Computed values

ordered Mg₀.₅Zn₀.₅O (R-3m), (11-20) surface, 6.0-Å-thick slab | HSE06@PBE | ionization potential 6.24 eV
NbRu2Ti (Fm-3m) | DFT (PBEsol) | volume 14.8 Å³/atom